Crystal  System  Theory  Remark  Coverage-induced shift of the transition-state energy from its clean-surface value, both relative to the gas phase [eV]
the reaction Ru(PhEt)(chd)* + O* → Ru(PhEt)* + cyclo[CH(O)CH2CH2CHCHCH]* on Ru(0001) precovered with 7.5 O per nm²  1.59 nm² cell, PhEt: ethylbenzene, chd: 1,3-cyclohexadiene  rev-vdW-DF2  this method missed its lab check on clean surfaces' barriers; the clean surface's value is doubtful; only an estimate, as no saddle converged; the clean surface's cell may differ in width; it binds differently on the clean surface  2.29
the reaction Ir(MeCp)(chd)* → Ir(cyclo[CH2CHCHCHCHCH])(MeCp)* + H* on Ir(111) precovered with 5.6 NH per nm²  1.61 nm² cell, chd: 1,3-cyclohexadiene  RPBE//rev-vdW-DF2  the layer has a lower arrangement that the search missed; the search may have missed a lower arrangement of the layer; it binds differently on the clean surface  1.40
reaction Rh(cod)(Cp)* → Rh(Cp)* + cod* on Rh(111) precovered with 3.8 NH per nm²  1.57 nm² cell, cod: 1,5-cyclooctadiene  RPBE//rev-vdW-DF2  DFT didn't follow the whole path; it binds differently on the clean surface; the clean surface's value is doubtful  0.76
the reaction NH3* → NH2* + H* on Mo(110) precovered with 2.9 (CH3)3CN per nm²  1.75 nm² cell  optB88-vdW//rev-vdW-DF2  the same calculation in rev-vdW-DF2 missed its lab check on clean surfaces' barriers; the clean surface's cell may differ in width  0.17